Computed values

1. LiBaH3 [Pm-3m]: rev-vdW-DF2 density 3.89 g/cm³, energy above competing phases -61 meV/atom [observed: density = 3.756 g/cm³ (perovskite, X-ray powder diffraction)]
2. SeI2 [P42/mnm]: rev-vdW-DF2 density 4.52 g/cm³, energy above competing phases 110 meV/atom